compound, symmetry, system, theory, remark, result
MgHf2Ir3, P4/mmm, -, PET-OMAD-S (machine-learned potential), doubtful: it relaxed to a cell whose proportions differ from the given one's by over 8%, V/N 16.4 Å³ per atom
Zr2Fe3Si, P63/mmc, "(10-10) facet, 4.3 Å film", r2SCAN+rVV10, -, net magnetization 0.91 μB per atom